| Formula | Symmetry | Case | Functional | Remark | Result |
|---|---|---|---|---|---|
| Al$_3$ScN$_4$ | P-43m, No. 215 | - | HSE06 | - | calculated band gap 4.44 eV |
| CsHgIBr$_2$ | P4/mmm, No. 123 | - | PBEsol | doubtful: it includes the strain energy of another functional's geometry | E$_{form}$ -1.10 eV atom⁻¹ |
| FeCoPt$_2$ | I-4m2, No. 119 | - | PBE | - | DOS near E$_F$ (about ±0.2 eV) 0.898 states/eV per atom; mean Fermi velocity ⟨v$_F$⟩ 2.811 10⁵ m/s; spin polarisation in the vicinity of the Fermi level -54.74 %; largest on-site spin moment 2.957 Bohr magnetons; isotropically averaged Drude plasma energy 4.951 eV; bare in-plane plasma frequency ω$_p$,ab 4.812 eV |
| Ni$_3$AuCu$_2$Sn$_2$ | Pm, No. 6 | +1.2% biaxial strain parallel to (001) | PET-OMat-S (machine-learned potential) | - | V/N 14.6 Å³/atom |
| PbMnI4 | R-3m | - | PBE+D3(BJ) | - | lowest zone-center optical phonon frequency (negative if imaginary) 16.73 1/cm |
| Rb$_2$AgBiCl$_6$ (rubidium silver bismuth chloride) | Fm-3m, No. 225 | - | TPSS | - | V/N 32.0 Å³/atom |
| SrAl$_2$Si$_2$ | P-3m1, No. 164 | - | PW91 | - | E$_{form}$ -0.36 eV atom⁻¹ |
| Mg$_2$WGeO$_6$ | R3, No. 146 | - | mBJ | - | reciprocal of the direction-averaged inverse hole effective mass 2.242 m₀ |
| MgZn2O3 | C2/m | -1.5% biaxial strain in the (001) plane | PBEsol | doubtful | reciprocal of the direction-averaged inverse hole effective mass 0.928 m₀ |
| CuSrH$_3$ | Pm-3m, No. 221 | - | PBEsol | without LO-TO splitting | ω$_{max}$(Γ) 1031 1/cm |
| CO2 | P3221 | at 7.5 GPa | GW (G0W0@PBEsol) | - | calculated band gap 9.19 eV |
| ZrTi$_3$Si$_3$Ge | Pm, No. 6 | +3.6% (001) biaxial strain, out-of-plane dimension fixed | PET-OMat-S (machine-learned potential) | - | ΔE vs. the undeformed cell 39.70 meV/atom; mean biaxial stress (tension positive) 10.18 GPa |